When trigonal YKSe2 [P-3m1, trigonal] is calculated with LDA (VWN), the computed bandgap is 1.8 eV.
When LaRhGe [I41md] is calculated with DFT-r2SCAN, the out-of-plane (c-axis) ρλ product is 37.28 10⁻¹⁶ Ω m².